{"compound": "bare Mo(110) surface", "system": "Mo(CO)6 adsorbed on a full inhibitor layer of trimethylamine (bound by NMe3 → C3H8N* + ½ H2; 3.3 per nm²), 1.54 nm² cell, gas at 10 Pa", "method": "transition-state theory on rev-vdW-DF2//r2SCAN+rVV10", "remark": "not checked against measurements; it binds more strongly between the inhibitors; with estimated vibrations", "log₁₀ of the equilibrium fractional surface coverage of the undissociated molecule at 250 °C, reactions excluded": -9.1}
{"compound": "abstraction reaction AlH(CH3)2 + OH → AlH(CH2)(CH3) + H2O in the gas phase", "method": "PW6B95-D3(BJ)//ωB97X-D3(BJ)", "enthalpy change from reactants to products at 298 K [kJ/mol]": -77.6}
{"compound": "bare W(110)", "system": "O atom (bonded to Ru, and to 3 W of the surface; one of 3 alike) of intact adsorbed RuO4, coverage 0.88 per nm²", "method": "PBEsol ΔSCF on r2SCAN+rVV10 geometries", "remark": "not checked against measurements; partly dissociated, with a bond stretched by over 18%; at best metastable, as a reacted form is lower", "chemical shift of the oxygen 1s binding energy relative to oxygen bonded to ruthenium in RuO4 vapour, corrected by adding the work function of the adsorbate-free surface [eV]": -3.08}
{"compound": "OH-terminated amorphous InGaZnO4 (6.9 OH nm⁻²)", "system": "surface Zn atom (bonded to 4 O, and to O of the adsorbate; 2.5 Å below the adsorbate-free surface's top heavy atom) beside reacted CO2 (turned into CHO3 (with OH from the slab, on In and Zn)), coverage 0.86 per nm²", "method": "r2SCAN+rVV10", "remark": "one small patch, and a learned potential made the glass; the surface is metastable, as it has a lower form; other products may be lower", "minimum Zn–O bond length [Å]": 1.90, "maximum Zn–O bond length [Å]": 2.07, "Zn–O(ads) bond length [Å]": 2.21}
{"compound": "gaseous AlCl(SH)", "system": "name: chloro(sulfanyl)aluminium", "method": "ωB97X-D3(BJ)", "Al–Cl separation [Å]": 2.104, "Al–S separation [Å]": 2.184, "angle subtended at Al by Cl and S [deg]": 115}
{"compound": "free-standing (101) slab of polar orthorhombic (Pca21) HfO2 with 8 cation layers", "system": "polar axis c, at -3% biaxial strain, with 1 × (OH⁻ added on the positive face and H⁺ added on the negative face) per 34 Å² cell", "method": "one-shot HSE06 on r2SCAN+rVV10 orbitals and geometries", "remark": "not checked against measurements; sensitive to the arrangement of H; the k-mesh can miss a band edge", "bulk-based EA of the positively polarized surface [eV]": 1.03, "Eea relative to the bulk conduction-band edge (negatively polarised face) [eV]": 0.95}
{"compound": "amorphous SiO2 with 4.1 OH per nm²", "system": "surface O atom (bonded to Si, and to Si of the adsorbate; 0.4 Å below the adsorbate-free surface's top heavy atom) beside the adsorbed product of the step O-SiCl3* + H2O → O-SiCl2(OH)* + HCl (earlier: SiCl4 binds at O-H and loses Cl as HCl), coverage 0.69 per nm²", "method": "r2SCAN+rVV10", "remark": "one small patch, and a learned potential made the glass; the surface is metastable, as it has a lower form; the product may have lower forms", "oxygen–silicon bond length [Å]": 1.62, "O–Si(ads) bond length [Å]": 1.62}
{"compound": "free-standing (110) slab of tetragonal (P42/nmc) Hf0.5Zr0.5O2 with 3 cation layers", "system": "indexed on a 3.6 × 3.6 × 5.2 Å cell, Hf and Zr in alternate planes, bare", "method": "r2SCAN+rVV10", "remark": "not checked against measurements; the film left that phase as it relaxed, and what it became depends on the search", "interlayer spacing between cation layers 1 and 2 (numbered from the surface, averaged over both faces) [Å]": 2.717}
{"compound": "electron-impact ion-pair formation from gas-phase RuHF3 giving RuHF2⁺ and F⁻", "method": "PBE0-D3(BJ)//ωB97X-D3(BJ)", "remark": "not checked against measurements; a ground state's spin is unsure", "thermochemical threshold at 0 K [eV]": 10.35}
{"compound": "amorphous oxide of Ga and Zn in the atomic ratio 1:2", "system": "Ga atom (with a share of the trapped electrons; neighbours O at 1.89, 1.89 and 1.98 Å; nearest metal Zn at 2.38 Å; 2.68 Å from the defect) at interstitial H (charge -1; as a hydroxyl; nearest metals Ga at 2.3 Å, Zn at 2.4 Å, Ga at 2.7 Å, Ga at 2.8 Å and Zn at 2.9 Å)", "method": "r²SCAN", "remark": "such values missed their lab check; a learned potential made the glass; metals trap two of the electrons, and in HSE06 such forms are almost never as stable as charge +1", "⁷¹Ga quadrupole coupling constant (C_Q) [MHz]": -20.3, "EFG asymmetry parameter η": 0.77}
{"compound": "interstitial Ru in amorphous Si3N4", "system": "charge +4, Fermi level at mid-gap, mean over cells' lowest sites", "method": "r²SCAN", "remark": "not checked against measurements; a learned potential made the glass; charge or spin leaves the guest in some cells; the guest binds to a flaw of the glass in some cells", "solution energy with respect to elemental bulk Ru [eV]": 8.56, "solution energy with a gas-phase Ru atom as reference [eV]": 2.29}
{"compound": "gaseous Zn(OtBu)", "system": "name: (tert-butoxo)zinc", "method": "PBE0-D3(BJ)//ωB97X-D3(BJ)", "remark": "not checked against measurements", "vertical ionization potential [eV]": 8.11, "E(neutral) − E(anion) with both at the neutral equilibrium geometry [eV]": 1.39, "adiabatic electron affinity (EA_a) [eV]": 1.61, "vertical detachment energy (VDE) of the anion [eV]": 1.82}
{"compound": "dangling bond on a silicon atom with two Si and one O nearest neighbors, in the vicinity of the interface of the Si(001)/SiO2/Hf0.5Zr0.5O2 stack", "system": "0.6 Å into the Si from interface 1, the upper (001) face of Si against SiO2, total charge 0, reaction: Si• + H2 → Si-H + H", "method": "r²SCAN", "remark": "one path at one site in one model; the released atom ends up bonded, not free; the same calculation in HSE06 missed its lab check", "Ea,fwd [eV]": 0.83, "barrier height for the reverse reaction [eV]": 0.69, "energy of reaction (final minus initial state) [eV]": 0.13}
{"compound": "amorphous Al2O3 on β-Ga2O3(-201)", "system": "O atom (bonded to 3 Al at 1.76 to 2.08 Å; 4.8 Å from the defect's centre; 3.5 Å into the amorphous Al2O3 from the interface) at an O vacancy (charge 0; 5.4 Å into the amorphous Al2O3 from the interface) in a stack", "method": "PBEsol ΔSCF on HSE06 geometries", "remark": "atoms' shifts narrowly missed their lab check; one small model of the interface; the glass has partly ordered", "defect-induced shift in the O 1s binding energy of the same atom [eV]": -0.07, "contribution of initial-state effects to the oxygen 1s XPS shift compared with the same atom without the defect [eV]": 0.04, "core-hole screening contribution to the O 1s shift with respect to the same atom in the absence of the defect [eV]": -0.11}
{"compound": "amorphous oxide of In and Zn in the atomic ratio 1:1", "system": "O atom (neighbours Zn at 2.02 Å (which has 4 O), In at 2.11 Å (6 O), In at 2.14 Å (6 O), In at 2.19 Å (6 O)), defect-free, quenched sample 3, 1 eV broadening, energy scale calibrated to ZnO's measured peak", "method": "LAK with a full core hole on r2SCAN geometries", "remark": "not checked against measurements; a learned potential made the glass", "absorption cross-section at the only O K-edge peak [Mb]": 0.93}
{"compound": "non-crystalline In–Ga–Zn oxide with [In]:[Ga]:[Zn] = 5:1:6", "system": "Ga atom (bonded to 4 O; 2.57 Å from the defect) at interstitial H (charge +1; as a hydroxyl; nearest metals Zn at 2.5 Å, In at 2.5 Å, Ga at 2.6 Å, Zn at 2.7 Å and Zn at 3.0 Å)", "method": "r²SCAN", "remark": "not checked against measurements; a learned potential made the glass; includes a lasting rearrangement of the glass; without the cell's charged background, about 0.2 eV higher per unit of positive charge; with the core hole its sign may differ", "initial-state gallium 1s core-electron binding energy minus its mean value in the film without defects [eV]": -0.03, "change in the atom's initial-state Ga 1s binding energy on introducing the defect [eV]": -0.07}
{"compound": "3C-SiC", "space_group": "F-43m, cubic", "system": "point defect As_C, charge +1, no free-carrier scattering, 1e20 defects/cm³", "method": "HSE06 (partly with r2SCAN force constants) + T-matrix and Boltzmann transport", "remark": "the same calculation in r2SCAN missed its lab check on dopants that give free carriers; the defect's scattering is probably a little low; may not be converged in the phonon mesh", "κph at 300 K for a 20 nm phonon-boundary scattering length [W/(m·K)]": 30.1, "κph at 300 K for a 100 nm phonon-boundary scattering length [W/(m·K)]": 65.2, "κph at 300 K for a 1000 nm phonon-boundary scattering length [W/(m·K)]": 109}
{"compound": "hydroxylated monoclinic ZrO2(-111), with 4.5 bridging OH per nm²", "system": "RuO4 adsorbed, 1.33 nm² cell", "method": "transition-state theory on rev-vdW-DF2//r2SCAN+rVV10", "remark": "not checked against measurements; includes a rearrangement of the surface", "Arrhenius activation energy of molecular desorption at 250 °C [eV]": 0.99, "log10 of the molecular desorption rate constant in s⁻¹ at 150 °C": 5.5, "log10 of the molecular desorption rate constant in s⁻¹ at 250 °C": 7.8, "log10 of the molecular desorption rate constant in s⁻¹ at 350 °C": 9.3, "log10 of the molecular desorption rate constant in s⁻¹ at 450 °C": 10.4}
{"compound": "wurtzite-type GaN with lanthanum substituted on 41.7% of the cation sites", "system": "stress-free, one quasi-random Ga28La20N48 cell", "method": "r2SCAN+rVV10", "remark": "not checked against measurements", "thickness coupling coefficient kt² [%]": 4.4}
{"compound": "Si(100)-(2×1), with one F on each dimer atom", "system": "etch step (*Si)SiF3 + *Si-F → *Si + *Si + SiF4(g) (SiF4 leaving, with a neighbour's F; once the site has reacted with 2 F2), 1.18 nm² cell", "method": "RPBE//r2SCAN+rVV10", "remark": "r2SCAN+rVV10 missed its lab check on barriers", "activation energy Ea [eV]": 1.17, "reverse reaction barrier with the products still adsorbed [eV]": 1.32}
{"compound": "the reaction CH3NH* → CH3N* + H* on Co/Si-terminated CoSi(100)", "method": "harmonic transition-state theory on optB88-vdW//rev-vdW-DF2", "remark": "the same calculation in rev-vdW-DF2 missed its lab check on barriers", "log10(k1/s⁻¹), forward step, T = 200 °C": -0.4, "log10(k1/s⁻¹), forward step, T = 300 °C": 2.0, "log10(k1/s⁻¹), forward step, T = 400 °C": 3.7, "common logarithm of the rate constant of the back reaction in s⁻¹ per site, at 300 °C and unit coverages": 4.8}
{"compound": "4H-SiC (P63mc) with Ge on 2.08% of the C sites (1.0×10²¹ cm⁻³)", "system": "periodic array of neutral dopants, site beside 4 Si (quasi-cubic), at the undoped r2SCAN lattice, site symmetry 3m, no spin-orbit coupling", "method": "HSE06 on r2SCAN geometries", "remark": "this method missed its lab check; another form is close in energy, and other methods may prefer it; other states lie between the host-like edges", "theoretical ΔEg on doping (host-like band edges) [eV]": -0.341}
{"compound": "gas-phase silylation Rh(C2H4)2Cp + SiH4 → Rh(C2H4)2(SiH3) + CpH", "method": "PBE0-D3(BJ)//ωB97X-D3(BJ)", "remark": "not checked against measurements; a lower saddle may exist", "relative enthalpy ΔH of the singlet TS in step 1 of 2 at 298 K (separated reactants as zero) [kJ/mol]": 132.4}
{"compound": "rutile modification of TiO2", "system": "(101) film clamped to the lattice of IrO2, space group P21/c, the ideal rutile cell's axes", "method": "LDA", "remark": "the same calculation in PBEsol on the r2SCAN+rVV10 structure missed its lab check", "ion-clamped dielectric constant in the a direction": 7.63, "ε^∞_bb": 7.36, "high-frequency dielectric constant along c": 8.83}
{"compound": "Si3Ge (P-4m2) doped with carbon to 2.5×10²⁰ cm⁻³ (2.08% of the germanium sites)", "system": "ordered alloy, periodic array of neutral dopants, at the undoped r2SCAN lattice, no spin-orbit coupling", "method": "TASK on r2SCAN geometries", "remark": "not checked against measurements", "conduction band velocity normalized to the undoped band's at the level one electron per dopant would reach (corrected for the dopant array's band folding)": 0.98, "Bloch character of the unfolded conduction band at the filling level for one electron per dopant atom [%]": 98, "C-projected weight of the conduction band at the EF expected for one electron per dopant [%]": 0.8, "site-projected conduction-band weight (replaced atom, before doping, at the level reached with one electron per dopant) [%]": 0.9}
{"compound": "reaction Si3H8* → SiH3SiH2* + SiH3* on Si-terminated tetragonal MoSi2(112) precovered with 12.1 O per nm²", "system": "1.24 nm² cell", "method": "RPBE//rev-vdW-DF2", "remark": "not checked against measurements; the surface itself rearranges; the layer has a lower arrangement that the search missed; may include a further rebuilding of the surface", "energy change of the surface reaction, each species adsorbed on its own [eV]": 0.43}
{"compound": "the reaction NH3* + Br* → NH2* + HBr* on Al-terminated γ-TiAl(110)", "method": "r2SCAN+rVV10//rev-vdW-DF2", "remark": "the same calculation in rev-vdW-DF2 missed its lab check; a lower minimum lies just before the saddle; the slab's lower magnetic state isn't used", "activation energy Ea (reference: reactants adsorbed separately) [eV]": 1.62}
{"compound": "nickel-doped HfO2 in the polar Pca2_1 phase, Ni on 6.25% of cation sites with compensating V_O on 3.12% of O sites", "system": "stress-free, one quasi-random Hf30Ni2O62 cell", "method": "LDA", "remark": "the gap is narrow, which makes responses unsure", "direction-averaged clamped-strain static permittivity": 20.8, "static dielectric constant for E ∥ a (long axis), clamped cell": 18.7, "εb at fixed strain (static)": 22.0, "εc at fixed strain (static, polar axis)": 21.8}
{"compound": "B1 N1", "space_group": "F-43m, cubic", "system": "CTB on (111), a rotation twin, under 3% tensile strain along the plane's normal, counting the work against that constant stress", "method": "r²SCAN", "expansion normal to the fault plane [Å]": 0.017, "change in electron potential energy across the fault in the direction of the cation face [eV]": 0.039}
{"compound": "bare Ru(0001) surface", "system": "reaction Hthd → thd* + H* (by O-H scission; Hthd = 2,2,6,6-tetramethyl-3,5-heptanedione (enol)), 1.57 nm² cell", "method": "rev-vdW-DF2//r2SCAN+rVV10", "remark": "not checked against measurements", "annealed-surface reaction energy, separated reactants to adsorbed products [eV]": -2.44}
{"compound": "the aqueous cleavage of the Si-N bond of Si(OH)3-NHCH3 (a cluster model of SiCN) by HF2⁻", "system": "3 further explicit waters, etchant at 1 mol/L, associative path", "method": "r2SCAN-D4/SMD//B3LYP-D4", "remark": "this method missed its lab check; the change with temperature is unreliable; ωB97M-V's Si-N barriers are far below those from measured etch rates", "log10 of the per-bond transition state theory rate in s⁻¹ at 80 °C in 1 M etchant": 9.0}
{"compound": "aqueous [Sc(OH)3(H2O)3]", "system": "octahedral, singlet", "method": "ωB97M-V/SMD//B3LYP-D4 with 12 explicit outer waters", "average summed intrinsic atomic orbital charge of the outer-sphere waters [e]": 0.04}